DFT results

Formula	Space group	System	Functional	Remark	Result
atomic Cl adsorbed on bare RuAl(110)	-	coverage 1.00 per nm²	rev-vdW-DF2	the same calculation in r2SCAN+rVV10 missed its lab check	adsorption energy, negative when adsorption is favourable -3.70 eV; adsorption energy referenced to half a gas-phase Cl$_2$ molecule -2.28 eV
amorphous SiO2 with 1.4 free OH per nm²	-	etch step (*O)2SiF2 + HCl(g) → (*O)SiClF2 + *OH (HCl breaking the Si-O back bond; once the site has reacted with 1 HF), at the Si that starts bonded to F at 1.58, F at 1.58, O at 1.59 and O at 1.60 Å, whose 1.60 Å bond breaks, 1.45 nm² cell	transition-state theory on HSE06-D3(BJ)//r²SCAN+rVV10	r2SCAN+rVV10 missed its lab check on barriers; one patch of a glass that a learned potential made; one site of one small amorphous model; the surface is metastable, as it has a lower form	log base 10 of the number of barrier crossings per second per open site from the gas at 25 °C and 1 Torr -12.4; log base 10 of the number of barrier crossings per second per open site from the gas at 250 °C and 1 Torr -6.1; log base 10 of the number of barrier crossings per second per open site from the gas at 600 °C and 1 Torr -2.7; log10 of the rate constant in s⁻¹ for reaction from the adsorbed state at 25 °C -8.3; log10 of the rate constant in s⁻¹ for reaction from the adsorbed state at 250 °C 0.1; log10 of the rate constant in s⁻¹ for reaction from the adsorbed state at 600 °C 4.6
aqueous cleavage of the B-O bond of [B(OH)2F-OSiH3]⁻ (a cluster model of borosilicate glass) by H3PO4	-	extra explicit H2O: 3, etchant: 1 mol/L, mechanism: dissociative	ωB97M-V/SMD//B3LYP-D4	this method missed its lab check; the change with temperature is unreliable	activation free energy at 80 °C (largest rise from the reactants or any earlier minimum) 43.2 kJ/mol; log10(k$_{Eyring}$/s⁻¹) per bond at 80 °C with 1 mol/L etchant 6.5; activation free energy at 160 °C (largest rise from the reactants or any earlier minimum) 59.3 kJ/mol; log10(k$_{Eyring}$/s⁻¹) per bond at 160 °C with 1 mol/L etchant 5.8
gaseous MoCl2(NH2)⁻	-	quintet, anion of: amidodichloromolybdenum	ωB97M-V//ωB97X-D3(BJ)	-	ΔE$_{elec}$(triplet − quintet) 0.41 eV
I2 stacking fault on (0001) in a random wurtzite Ga0.25Al0.75N alloy	-	without solute segregation	PBEsol on r²SCAN geometries	the same calculation in r2SCAN missed its lab check	SFE 126 mJ/m²
AsHI → AsH + I (gas phase)	-	-	r²SCAN-D4//ωB97X-D3(BJ)	not checked against measurements	bond dissociation energy at 0 K 2.15 eV
HfZrO4	P21	In on Zr's site, an ordered alloy, with the pure elements as reservoirs	rev-vdW-DF2 with HSE06 band edges	not checked against measurements	formation energy ΔE$_f$ with the Fermi level at the center of the bandgap 5.95 eV; energetically most favorable charge state, Fermi level halfway between VBM and CBM -1 e
the reaction Cu(hfac)(vtms)* → Cu(hfac)* + vtms* on Al-terminated θ-CuAl2(001)	-	hfac: hexafluoroacetylacetonate, vtms: vinyltrimethylsilane, SiC5H12	RPBE//rev-vdW-DF2	this method puts whole depositions too far uphill	reaction energy for separately adsorbed reactants and products -0.84 eV
Al-substituted SiGe (F-43m, 3.12% Al occupancy on the Si site, 7.3×10²⁰ cm⁻³)	-	neutral dopants arranged periodically in an ordered alloy, fixed undoped r2SCAN cell, without spin-orbit interaction	TASK on r²SCAN geometries	the same calculation in HSE06 missed its lab check	calculated bandgap shift of the undoped host with the same number of holes and a uniform compensating background 0.018 eV; optical effective mass m*$_{opt}$ of the dopant-free host with as many holes and a uniform neutralizing background 0.294 m₀; unscreened plasma energy of the undoped host at the same hole concentration with a jellium background 1.85 eV
monoclinic (P21/c) ZrO2 with Mg on 6.25% of the cation sites and compensating vacancies on 3.12% of the O sites	-	clamped to the polar phase's (001) plane at 0% biaxial strain, in its own lowest orientation, one quasi-random Zr30Mg2O62 cell	r²SCAN+rVV10	-	V/N$_{cation}$ 34.78 Å3; mean of the two in-plane normal stresses (positive in tension) -0.6 GPa
solid Sn(C5H4NSe)2(Me)2 (C5H4NSe has SMILES [Se-]c1ccccn1)	-	molecular crystal, space group Pna21, 8 formula units per primitive cell	rev-vdW-DF2	this method missed its lab check on differences between like compounds; this functional's sublimation energies depend on the pseudopotentials	static-lattice sublimation energy 129.6 kJ/mol; heat of sublimation at 298 K (approximated as static energy − 2RT) 124.6 kJ/mol; crystal dissociation energy into unrelaxed monomers 134.2 kJ/mol; molecular relaxation energy (gas-phase minimum minus isolated molecule at its crystal geometry) -4.6 kJ/mol
gas-phase DEA reaction SnF$_2$(OH)$_2$ + e⁻ → SnF(OH)$_2$⁻ + F	-	-	B2GP-PLYP-D3(BJ)//ωB97X-D3(BJ)	not checked against measurements	0 K thermochemical threshold energy 1.31 eV
gaseous RuF2(OH)⁺	-	triplet, cation of: difluoro(hydroxo)ruthenium	ωB97X-D3(BJ)	-	stockholder (Hirshfeld) charge on Ru 1.12 e; Hirshfeld net atomic charge on each fluorine -0.10 e; Hirshfeld charge on the OH ligand 0.09 e; integrated spin density on the Ru atom (Hirshfeld partitioning) 1.71; spin population (Hirshfeld) of each fluorine atom 0.14; Hirshfeld ρ$_s$(OH ligand) 0.00
gas-phase ligand-exchange reaction Ga(CH$_3$)$_3$ + TiCl$_4$ → Ga(CH$_3$)$_2$Cl + Ti(CH$_3$)Cl$_3$	-	-	transition-state theory with Eckart tunneling on PW6B95-D3(BJ)//ωB97X-D3(BJ)	not checked against measurements; a lower saddle may exist	log10 of the bimolecular rate constant in cm³/(molecule·s) at 100 °C (high-pressure limit) -16.1; log10 of the bimolecular rate constant in cm³/(molecule·s) at 200 °C (high-pressure limit) -15.9; log10 of the bimolecular rate constant in cm³/(molecule·s) at 300 °C (high-pressure limit) -15.8; log10 of the bimolecular rate constant in cm³/(molecule·s) at 400 °C (high-pressure limit) -15.7
LuMo6S8	R-3	r2SCAN structure	HSE06	-	ballistic conductance per unit area across the (0001) plane 0.254 ×10¹⁵ S/m²; ballistic conductance per unit area across the (10$\bar{1}$0) plane 0.0904 ×10¹⁵ S/m²; ballistic conductance per unit area across the (11$\bar{2}$0) plane 0.0909 ×10¹⁵ S/m²; ballistic conductance per unit area across the (10$\bar{1}$1) plane 0.166 ×10¹⁵ S/m²
unrelaxed (coherent) Si$_{0.5}$Ge$_{0.5}$(001)-(2×1) layer with the in-plane lattice of Si, −2.0% strain, H-terminated surface	-	reaction H* + H* → H2(g) (recombinative desorption) at the two atoms of one dimer (Ge-H and Ge-H), surface supercell of 2.36 nm²	transition-state theory on HSE06-D3(BJ)//r²SCAN+rVV10 with a ωB97M-V cluster correction	r2SCAN+rVV10 missed its lab check on barriers; a higher saddle may lie on the way; one random arrangement of the alloy; other bonds change too; the surface rearranged as it relaxed	log10 k (k in s⁻¹) at 400 °C -4.5; log10 k (k in s⁻¹) at 600 °C -0.3; log10 k (k in s⁻¹) at 800 °C 2.3; log10 k (k in s⁻¹) at 1000 °C 4.1
dissociation of [Sn(NH$_3$)(H$_2$O)$_5$]²⁺ into [Sn(NH$_3$)(OH)(H$_2$O)$_2$]⁺, H⁺ and 2 H$_2$O in water	-	-	r²SCAN-D4/SMD//B3LYP-D4 with 12 explicit outer waters	the same calculation in ωB97M-V/SMD missed its lab check; the method's mean absolute error on like measurements is 2.6 log units	pKa value at 25 °C -1.3
single gas-phase pair of neutral Kr and Os atoms	-	lowest electronic state identified	scalar-relativistic r²SCAN	-	ΔE from the lowest to the next-lowest electronic configuration found at R = 1.5 Å 0.49 eV; ΔE from the lowest to the next-lowest electronic configuration found at R = 1.6 Å 0.06 eV; ΔE from the lowest to the next-lowest electronic configuration found at R = 1.8 Å 0.01 eV; ΔE from the lowest to the next-lowest electronic configuration found at R = 2 Å 0.01 eV; ΔE from the lowest to the next-lowest electronic configuration found at R = 2.2 Å 0.24 eV; ΔE from the lowest to the next-lowest electronic configuration found at R = 2.4 Å 0.20 eV
bare amorphous InGaZnO$_4$ substrate	-	O atom (bonded to Ru, and to In of the surface) of intact adsorbed RuO4, adsorbed at a surface density of 0.86 × 10¹⁴ per cm²	r²SCAN on r²SCAN+rVV10 geometries	one small patch, and a learned potential made the glass; less sure, as electrons probably drifted into a level that the hole pulls down	Bader charge on O in the core-hole state, including the charge of the hole -0.60 e; core-hole-induced increase in the adsorbate's Bader electron count (overestimates CT) 0.58
gas-phase dissociative electron attachment e⁻ + TeMe(CF3) → Te(CF3)⁻ + CH3	-	-	r²SCAN-D4//ωB97X-D3(BJ)	not checked against measurements	0 K thermochemical threshold energy -0.39 eV
elementary step CH$_3$N* + * → CH$_2$N* + H* on Mo(110)	-	-	harmonic transition-state theory on RPBE//rev-vdW-DF2	-	log10(k$_1$/s⁻¹), forward step, T = 200 °C 7.2; log10(k$_1$/s⁻¹), forward step, T = 300 °C 8.1; log10(k$_1$/s⁻¹), forward step, T = 400 °C 8.7; 300 °C reverse rate constant per site at unit coverages, log10(k/s⁻¹) 7.3
(0001) surface of β-Si$_3$N$_4$ bearing 6.0 NH$_2$ and 6.0 NH per square nanometer	-	band of the C-H stretch of CH3 bonded to N (the 3rd highest in wavenumber of 4 such; one mode per cell) at the reacting site after the step N-H* + Hf(NEtMe)4 → N-Hf(NEtMe)3* + HNEtMe, simulation cell of 1.5 nm²	r²SCAN+rVV10	such values missed their lab check in r2SCAN+rVV10; the product may have lower forms	harmonic vibrational frequency 2986 cm^-1; Morse-corrected vibrational frequency 2847 cm^-1; ν̃_harm with H replaced by ²H 2202 cm^-1
[Zn(C$_6$H$_5$O$_2$)(H$_2$O)$_4$]+ (solvent: water)	-	octahedral, singlet, ligand bound by 1 phenolic O and 1 phenolic OH, protonated at coordinated phenolic O; ligand, in any protonation state: catecholate	B3LYP-D4/C-PCM with no outer waters	-	r(O–H) for the most positive H 0.971 Å; vibrational zero-point energy 511.4 kJ/mol; CN_Zn 6
reaction RhF6* + Si* → RhF5* + SiF* on Si-terminated MnP-type RhSi(011) (axes b < a < c)	-	-	harmonic transition-state theory on rev-vdW-DF2	this method missed its lab check on barriers; the path may rise further; a lower minimum lies just before the saddle; only an estimate, as no saddle converged	200 °C forward rate constant per site at unit coverages, log10(k/s⁻¹) 12.9; 300 °C forward rate constant per site at unit coverages, log10(k/s⁻¹) 12.8; 400 °C forward rate constant per site at unit coverages, log10(k/s⁻¹) 12.8